P3̅m1 HfS<sub>2</sub> with Ta at 1.7×10²¹ cm⁻³ on 11.1% of Hf sites, bulk layered compound, periodic impurities in the neutral charge state, lattice vectors from r2SCAN+rVV10 before doping, SOC off; TASK on r²SCAN+rVV10 geometries (remark: not checked against measurements; its carriers are neither clearly free nor bound); computed mean energy of the majority-spin Ta d level in the gap (above the valence band edge) 1.77 eV; computed bottom of the majority-spin Ta d level in the gap (above the valence band edge) 1.46 eV; computed top of the majority-spin Ta d level in the gap (above the valence band edge) 2.05 eV; filling of the majority-spin Ta d level in the gap 30 %; share on Ta of the majority-spin Ta d level in the gap 54 %
Mn solute at the fcc Rh Σ3 (112)[1-10] STGB, substituted for Rh, areal solute concentration 2.83 atoms/nm²; PBEsol + Landauer transport (remark: the same calculation in r2SCAN missed its lab check on pure metals' clean boundaries; the solute hardly binds there; the solute's site lies off the boundary plane; what a magnetic solute adds depends strongly on the functional; may not be converged); specific resistance added to the clean boundary's 0.077 fΩ m²; specific resistance 0.462 fΩ m²; mean electron reflection probability 51.6 %; Landauer conductance per area 1.115 ×10¹⁵ S/m²
gas-phase oxidative addition Ru(PhEt) + HF → RuH(PhEt)F, PhEt: ethylbenzene; r²SCAN-D4 on a saddle from the learned potential OrbMol-v2 (remark: not checked against measurements; DFT didn't confirm this saddle); transition-state electronic energy relative to the separated reactants (singlet path) 16.8 kJ/mol
a-In-Ga-O (cation ratio In:Ga = 1:5), O atom (bonded to 1 In and 2 Ga; 1.86 Å from the defect) at interstitial H (charge +1; as a hydroxyl; nearest metals Ga at 2.4 Å, Ga at 2.6 Å, Ga at 2.7 Å, In at 2.8 Å and In at 2.9 Å); r²SCAN (remark: not checked against measurements; a learned potential made the glass; without the cell's charged background, about 0.2 eV higher per unit of positive charge; with the core hole its sign may differ); initial-state O 1s binding-energy shift (relative to its element's mean in the defect-free film) 0.34 eV; initial-state O 1s binding-energy shift (relative to the same atom without the defect) 0.03 eV